Compound & Case & Functional & Remark & Quadrupole coupling C_Q of ¹¹⁵In [MHz] & Field-gradient asymmetry η \\
\hline
amorphous In-Ga oxide (In:Ga = 2:1) & In atom (bonded to 6 O; 2.82 Å from the defect) at interstitial H (charge -1; as H on metal; nearest metals In at 1.7 Å, Ga at 2.6 Å, In at 2.8 Å, In at 3.0 Å and In at 3.4 Å) & r2SCAN & such values missed their lab check, which had only other elements; a learned potential made the glass; usually not the lowest form at this charge; includes a lasting rearrangement of the glass & -181 & 0.69 \\
amorphous 3:2:1 indium-gallium-zinc oxide & In atom (bonded to 5 O; 3.61 Å from the defect) at an O vacancy holding two H (charge +2; as one H on metal and a hydroxyl; the missing O was bonded to 1 In, 1 Ga and 1 Zn; nearest metals Zn at 1.9 Å, Ga at 1.9 Å, In at 2.3 Å, Ga at 3.3 Å and In at 3.7 Å) & r2SCAN & such values missed their lab check, which had only other elements; a learned potential made the glass & 176 & 0.78 \\